- β-silicon nitride, Si–Ti complex (Si_{N}–Ti_{Si}), charge 0, spin 1/2, on the N site with 3 Si at a mean 1.73 Å, about Cs symmetry, nucleus: Si with 3 N at 1.85 to 1.99 Å, part of the defect, 2.64 Å from the atom with the most spin: DFT-HSE06 (remark: the isotropic part lacks core polarization) ²⁹Si Fermi contact term 4.34 MHz, ²⁹Si anisotropic HFCC A_aniso (A∥ = A_iso + 2A_aniso) -1.93 MHz
- diamond cubic Si (Fd-3m), Sn on Si's site next to interstitial Ni, charge +1, spin 1/2, about Cs symmetry, nucleus: Si with 4 Si at 2.34 to 2.36 Å, 4.57 Å from the atom with the most spin, mean of 2 alike: DD-PBE0 on HSE06 geometries (remark: sensitive to the k-mesh; the isotropic part lacks core polarization) ²⁹Si Fermi contact term -2.51 MHz, ²⁹Si anisotropic HFCC A_aniso (A∥ = A_iso + 2A_aniso) -3.01 MHz
- 4H-silicon carbide, Cl on the C site complexed with vanadium on the Si site, 4H polytype, charge 0, spin 1, on the quasi-cubic site of C and the quasi-cubic site of Si, about Cs symmetry, nucleus: Si with 4 C at 1.84 to 1.93 Å, 2.7 Å from the atom with the most spin, mean of 2 alike: r2SCAN on HSE06 geometries (remark: the isotropic part lacks core polarization) ²⁹Si Fermi contact term -18.6 MHz, ²⁹Si anisotropic HFCC A_aniso (A∥ = A_iso + 2A_aniso) -0.82 MHz
- hafnon (hafnium silicate), Al–Ti complex (Al_{Si}–Ti_{Hf}), charge +2, spin 3/2, about C1 symmetry, nucleus: Si with 4 O at 1.60 to 1.66 Å, 3.52 Å from the atom with the most spin: PBEsol on HSE06 geometries (remark: the isotropic part lacks core polarization) ²⁹Si Fermi contact term 10.1 MHz, ²⁹Si anisotropic HFCC A_aniso (A∥ = A_iso + 2A_aniso) -0.23 MHz